Simulation summary

We ran MACE-MPA-0 (machine-learned potential) on CaCu$_4$Zn$_2$ (I4/mmm, #139) and found that its mean atomic volume is 15.3 Å^3/atom.
We ran GFN1-xTB (tight binding) on ordered In$_{0.75}$Ga$_{0.25}$N (I$\bar{4}$2m, #121) (+3% biaxial strain in (001), no Poisson relaxation) and found that its strain energy is 15.23 meV atom⁻¹ and its mean biaxial stress (tension positive) is 4.766 GPa.
When Zr8Co3Ni (P422) is calculated with GGA-PBEsol, the mean atomic volume is 17.6 Å^3/atom.
When B19 TiPt is calculated with HSE, the mean density of states in a window of roughly ±0.2 eV centred on E$_F$ is 0.663 states/eV per atom and the Fermi-surface average of v$_F$ is 4.411 10⁵ m/s.
When AuGaTe$_2$ (I$\bar{4}$2d, #122) (+2.4% uniaxial deformation along [110]) is calculated with MACE-MPA-0 (machine-learned potential) (remark: without LO-TO splitting), the highest optical phonon frequency at Γ is 178 cm-1.
When InK2RbCl4 (P2/m) is calculated with GGA-PBEsol (remark: doubtful), the orientationally averaged effective hole mass (harmonic average) is 2.767 m₀.
We ran DD-r2SCANH on Ba$_2$HfS$_2$Se$_2$ (I4/mmm, #139) ((001) in-plane biaxial strain of +2.4%) and found that its calculated band-gap energy is 1.80 eV.
When ordered Sn$_{0.6}$Ge$_{0.4}$S$_2$ (P$\bar{3}$m1, #164) ((0001) in-plane biaxial strain of -1.6%) is calculated with LDA, the calculated band-gap energy is 0.55 eV.
We ran PET-OMat-S (machine-learned potential) on Ni$_7$Al (I4/mmm, #139) ((100) in-plane biaxial strain of +1.5%) and found that its strain energy is 3.284 meV atom⁻¹ and its mean biaxial stress (tension positive) is 3.058 GPa.
We ran GGA-PBEsol on B$_5$P$_3$Sb$_2$ (R3m, #160) (remark: without LO-TO splitting) and found that its highest optical phonon frequency at Γ is 787 cm-1.
We ran HSEsol on YCuAl (C2/m, #12) (constrained to the YCuZn lattice) and found that its mean density of states in a window of roughly ±0.2 eV centred on E$_F$ is 0.477 states/eV per atom.
We ran LDA on Cs$_2$H$_2$FCl$_3$ (Fmm2, #42) and found that its mean atomic volume is 24.8 Å^3/atom.
When Ca$_2$Au (Cmce, #64) (+1% uniaxial deformation along [100], cell otherwise fixed) is calculated with HISS, the mean density of states in a window of roughly ±0.2 eV centred on E$_F$ is 0.582 states/eV per atom.
We ran r2SCAN+SOC on ordered Mg$_{0.5}$Cd$_{0.5}$Te (Pmn2$_1$, #31) and found that its enthalpy of formation is -0.80 eV/atom.
We ran GGA-PBEsol on W$_3$Rh$_5$ (Amm2, #38) and found that its polycrystalline transverse sound velocity is 3.243 km/s and its θ$_D$ from elastic constants is 444.6 K.
When SiSSe (Cc) is calculated with GGA-PBEsol, the enthalpy of formation is -0.53 eV/atom.